Computed values

loss of one F atom from adsorbed CF₃C(O)O to the Rh(211) surface, leaving CF₂C(O)O* and F*
functional: harmonic transition-state theory on RPBE//rev-vdW-DF2
base-10 logarithm of the forward reaction rate constant in s⁻¹ at 200 °C: -3.5
base-10 logarithm of the forward reaction rate constant in s⁻¹ at 300 °C: -0.5
base-10 logarithm of the forward reaction rate constant in s⁻¹ at 400 °C: 1.6
lg(k_rev/s⁻¹) at 300 °C, site-normalised, unit coverages: 3.1

the reaction Mo(acac)* → Mo(CH3C(O)CC(CH3)O)* + H* on Mo(110), acac: acetylacetonate
functional: harmonic transition-state theory on rev-vdW-DF2
remark: this method missed its lab check on barriers
base-10 logarithm of the forward reaction rate constant in s⁻¹ at 200 °C: 8.2
base-10 logarithm of the forward reaction rate constant in s⁻¹ at 300 °C: 9.1
base-10 logarithm of the forward reaction rate constant in s⁻¹ at 400 °C: 9.8
lg(k_rev/s⁻¹) at 300 °C, site-normalised, unit coverages: 4.7

CH₂OH(ads) → CH₂(ads) + OH(ads) on Ru(0001)
functional: harmonic transition-state theory on r2SCAN+rVV10//rev-vdW-DF2
remark: the same calculation in rev-vdW-DF2 missed its lab check on barriers
base-10 logarithm of the forward reaction rate constant in s⁻¹ at 200 °C: 8.0
base-10 logarithm of the forward reaction rate constant in s⁻¹ at 300 °C: 9.0
base-10 logarithm of the forward reaction rate constant in s⁻¹ at 400 °C: 9.7
lg(k_rev/s⁻¹) at 300 °C, site-normalised, unit coverages: -1.3

the reaction CH2CH(O)CHCH* + O* → CH2CH(O)CHC* + OH* on Ir(111)
functional: harmonic transition-state theory on optB88-vdW//rev-vdW-DF2
remark: the same calculation in rev-vdW-DF2 missed its lab check on barriers
log10 of the forward rate constant in s⁻¹ at 200 °C, per site at unit coverages: 1.3
log10 of the forward rate constant in s⁻¹ at 300 °C, per site at unit coverages: 3.4
log10 of the forward rate constant in s⁻¹ at 400 °C, per site at unit coverages: 4.8
lg(k_rev/s⁻¹) at 300 °C, site-normalised, unit coverages: 2.4